* α-Ga2O3 (R-3c) doped with Mo on 6.25% of the Ga sites (2.6×10²¹ cm⁻³), regularly spaced neutral dopants, constrained to the pristine r2SCAN cell, no SO coupling: HSE06 on r2SCAN geometries (remark: not checked against measurements) mean energy of the minority-spin Mo d level in the conduction band (above the valence band edge) 6.96 eV, bottom of the minority-spin Mo d level in the conduction band (above the valence band edge) 6.70 eV, top of the minority-spin Mo d level in the conduction band (above the valence band edge) 7.15 eV, filling of the minority-spin Mo d level in the conduction band 0.0 %, share on Mo of the minority-spin Mo d level in the conduction band 78 %